First-principles data

SnSi4C5 (space group R3m, rhombohedral), +1.5% shear, axes [1-100] and [0001] by DFT (PBE) -> hole effective mass (harmonic mean over directions) 0.611 m0, energy relative to the unstrained structure 1.014 meV/atom, shear stress τ 1.864 GPa
Ca4SbBiO (space group I4mm, tetragonal) by DFT (LDA) -> hole effective mass (harmonic mean over directions) 0.206 m0
InGaAlP3 (space group P3m1, trigonal), +1.2% shear, axes [1-100] and [0001] by DFT (PBE) -> hole effective mass (harmonic mean over directions) 0.243 m0, energy relative to the unstrained structure 0.370 meV/atom, shear stress τ 0.438 GPa
Sr2HfTiO6 (space group Amm2), +3% biaxial strain in the (001) plane, other dimensions held by DFT (r2SCAN) (remark: doubtful) -> hole effective mass (harmonic mean over directions) 1.484 m0